Compound & Case & Method & Remark & Result \\
\hline
In-Ga-O in the amorphous phase (In:Ga at. ratio 1:5) & O atom (bonded to 2 Ga; 1.42 Å from the defect) at interstitial H (charge +1; as a hydroxyl; nearest metals Ga at 2.3 Å, Ga at 2.5 Å, In at 2.5 Å, Ga at 2.6 Å and Ga at 3.0 Å) & HSE06 on r2SCAN geometries & such values missed their lab check; a learned potential made the glass & ¹⁷O QCC (C_Q) -5.09 MHz \\
monoclinic HfO2(010) between TiN(001) electrodes & N atom (bonded to 5 Ti at 2.01 to 2.11 Å; 2.2 Å from the defect's centre; 2.0 Å into the electrode from the electrode's outer plane) at a Ti vacancy (4.2 Å into the electrode from the electrode's outer plane) in a stack & r2SCAN ΔSCF & atoms' shifts narrowly missed their lab check; one small model of the interface; the stack has a lower, rebuilt form & defect-induced shift in the N 1s binding energy of the same atom -0.60 eV \\
bare Mo(110) surface & band of the rock of NH2 bonded to two Mo (one mode per cell) at the reacting site before the step NH2* → NH* + H* (earlier: NH2 is adsorbed alone), A$_{cell}$ = 1.1 nm² & rev-vdW-DF2 & not checked against measurements & infrared band strength per cell for out-of-plane polarisation 0.0 km/mol \\
NH$_{2}$OH + SiH(OH)(SiH$_{3}$)$_{2}$ → SiH(OH)(ONH$_{2}$)(SiH$_{3}$) + SiH$_{4}$ (in water) & pure water as a continuum only, non-dissociated solutes at 1 mol/L & LC-ωPBE-D3(BJ)/SMD//B3LYP-D4 & checked against only a few measurements & ΔG of reaction (25 °C) -85.9 kJ mol⁻¹ \\
amorphous In-Ga-Zn-O (In:Ga:Zn = 2:1:1) & Ga atom (bonded to 4 O; 3.16 Å from the defect) at interstitial H (charge -1; as H on metal; nearest metals In at 1.8 Å, Ga at 1.9 Å, Ga at 2.7 Å, Ga at 3.2 Å and In at 3.2 Å) & r2SCAN meta-GGA & not checked against measurements; a learned potential made the glass; the structure isn't a minimum in HSE06; usually not the lowest form at this charge; includes a lasting rearrangement of the glass; without the cell's charged background, about 0.2 eV higher per unit of positive charge; with the core hole its sign may differ & initial-state contribution to the Ga 1s binding energy shift from the average over Ga atoms in the defect-free film 0.09 eV; Ga 1s binding energy shift without final-state effects, relative to the same atom in the absence of the defect -0.14 eV \\
unsupported (10$\bar{1}$0) nanosheet of 6 cation layers taken from the wurtzite polymorph of ZnO (P6_3mc) & 2×1, bare, 1 Mg for Zn per cell (34 Å²), dopants in the cation layer just beneath the outermost one & PBEsol on r2SCAN+rVV10 geometries & the same calculation in r2SCAN+rVV10 missed its lab check & segregation energy relative to the film centre, negative if favourable 0.009 eV per Mg \\
ZrO$_{2}$ in the antipolar Pbca structure, dual-substituted on the cation sublattice with 12.5% La and 6.25% W & relaxed lattice parameters and positions (zero stress), one Zr$_{26}$La$_{4}$W$_{2}$O$_{64}$ SQS, no configurational averaging & HSE06 on r2SCAN+rVV10 geometries & not checked against measurements & calculated band gap (counting any defect levels) 3.85 eV \\
tetragonal germanium oxide & Tc-on-Ge substitution (Tc$_{\mathrm{Ge}}$), charge +1, spin 1, about C2h symmetry, nucleus: Ge with 6 O at 1.87 to 1.95 Å, 3.48 Å from the atom with the most spin, mean of 2 alike & DD-PBE0 on HSE06 geometries & the ground state is unsure; the isotropic part lacks core polarization & ⁷³Ge isotropic HF parameter a -2.45 MHz; b(⁷³Ge) (hyperfine tensor with A∥ = a + 2b) -0.20 MHz \\